Computed values

Q: What does DFT (PBEsol) give for Y5O in R-3m?
A: The lowest optical phonon frequency at Γ (imaginary shown as negative) is 35.75 cm⁻¹.

Task: estimate the SevenNet-0 (machine-learned potential) result for CaPt3CuB in P6/mmm.
Answer: lowest optical phonon frequency at Γ (imaginary shown as negative) 18.49 cm⁻¹

Task: estimate the MACE-MPA-0 (machine-learned potential) result for hexagonal CNa4OSr in P-6m2, No. 187.
Answer: lowest optical phonon frequency at Γ (imaginary shown as negative) -104.3 cm⁻¹

Task: estimate the PET-OMat-S (machine-learned potential) result for rhombohedral Cu2InSn4 in R-3m, No. 166.
Answer: lowest optical phonon frequency at Γ (imaginary shown as negative) 42.33 cm⁻¹

Q: What does SevenNet-l3i5 (machine-learned potential) give for tetragonal BaNiPb3 in I4mm, No. 107?
A: The lowest optical phonon frequency at Γ (imaginary shown as negative) is 32.63 cm⁻¹.

Task: estimate the DFT (PBEsol) result for hexagonal YTa7O19 (yttrium heptatantalate) in P-6c2, No. 188 (under biaxial strain of +1.5% in the (0001) plane).
Answer: lowest optical phonon frequency at Γ (imaginary shown as negative) 38.99 cm⁻¹, relative permittivity ε_r (electronic contribution, averaged over directions) 5.574, n_∞ (orientational average) 2.361 and optical anisotropy Δn (n_e − n_o) 0.049

Q: What does DFT (PBEsol) give for tetragonal ordered CsBaP0.5As0.5 in P4mm, No. 99?
A: The lowest optical phonon frequency at Γ (imaginary shown as negative) is 20.42 cm⁻¹.

Task: estimate the PET-OMAD-S (machine-learned potential) result for orthorhombic Ga2Se5Sr2 in Ima2, No. 46.
Answer: lowest optical phonon frequency at Γ (imaginary shown as negative) -36.07 cm⁻¹

Q: What does DFT (PBEsol) give for hexagonal C2MoNb in P-6m2, No. 187?
A: The lowest optical phonon frequency at Γ (imaginary shown as negative) is 188.3 cm⁻¹.

Task: estimate the PET-OMat-S (machine-learned potential) result for trigonal Co8NiPd in P3m1, No. 156.
Answer: lowest optical phonon frequency at Γ (imaginary shown as negative) 45.11 cm⁻¹

Task: estimate the PET-MAD-S 1.6 (machine-learned potential) result for monoclinic GeS4Sc2 in C2/m, No. 12.
Answer: lowest optical phonon frequency at Γ (imaginary shown as negative) 35.73 cm⁻¹

Q: What does HSE06 hybrid DFT give for rhombohedral CaF6Os in R-3m, No. 166?
A: The lowest optical phonon frequency at Γ (imaginary shown as negative) is -525.8 cm⁻¹.